DFT results

| formula | space group | system | method | remark | work function [eV] | observed |
|---|---|---|---|---|---|---|
| AgPdMn2As2 | P-4m2 | (001) surface, 19.5 Å film | PBEsol | not the ground state | 4.1 | - |
| ZrSnSe₄ | C2/m | free-standing 2D crystal, layer number N = 1 | vdW-DF-cx | - | 5.9 | - |
| Zr₂AlN₃ | I4/mmm | (001)-oriented surface, 20.0 Å thick | PBEsol | - | 2.4 | - |
| Sc2PtZn | - | (110) film, about 9 Å thick, with Mg for the outermost Sc | PBE | - | 3.5 | - |
| AgNiIn | I4mm | (100)-oriented surface, 9.4 Å thick | RPBE | - | 4.1 | - |
| B20 MnSi | - | (001)-oriented surface, 6.7 Å thick | r2SCAN | doubtful | 4.5 | - |
| C | - | sheet | PBE | - | 4.2 | - |
| TaRuN | P4/nmm | (100)-oriented surface, 6.0 Å thick | PBEsol | - | 3.9 | - |
| Zn2NCl | R3m | sheet, 3 layers | PBE+D3(BJ) | doubtful: the k-mesh, or the interpolation on it, may be too coarse | 3.5 | - |
| CoRu | P4/mmm | (110)-oriented surface, 10.8 Å thick | LDA | doubtful | 5.3 | - |
| TaNbCN | Cm | (010)-oriented surface, 9.0 Å thick | PBE | - | 4.2 | - |
| anti-NiAs-type NbN | - | (101̄0)-oriented surface, 5.1 Å thick | PBEsol | - | 3.6 | NbN (phase not stated): work function = 3.92 eV |
| Al | - | thin film exposing the (311) face, around 11 angstroms thick, outermost aluminum swapped out for silver | PBEsol | - | 4.3 | - |
| PtPdGeSi | P21/m | (001) surface, 6.1 Å film | RPBE | - | 4.2 | - |
| FeGa3 | P42/mnm | (001) surface, 13.2 Å film | PBEsol | doubtful | 4.6 | - |
| GeScSbSe₄ | R3m | free-standing 2D crystal, 2-layer slab | vdW-DF-cx | doubtful | 5.0 | - |
| Ta2TiC3 | Immm | (001) surface, 4.7 Å film | LDA | - | 4.5 | - |
| ordered W₀.₂₅Mo₀.₇₅Se₀.₅Te₁.₅ | - | neutral vacant molybdenum site (VMo) (next to 2 Mo, 1 Se and 5 Te) in a sheet, 24-site supercell | vdW-DF-C09 | doubtful | 5.1 | - |
| rock-salt LuBi | Fm-3m | (001) surface, 12.3 Å film | vdW-DF-cx | - | 3.9 | - |
| löllingite-type RuAs₂ | - | (100)-oriented surface, 8.1 Å thick | PBEsol | - | 4.8 | - |
| ZrTiC2 | R-3m | (11-20) surface, 6.4 Å film | r2SCAN | - | 3.3 | - |
| Ca₂N | - | thin film exposing the (112̄0) face, around 9 angstroms thick, outermost calcium swapped out for strontium | PBE | - | 2.0 | - |
| NiCu | P-6m2 | (11-20) surface, 6.2 Å film | PBE | - | 4.5 | - |
| CoNi₂Si₆ | Immm | (110)-oriented surface, 9.3 Å thick | LDA | - | 5.1 | - |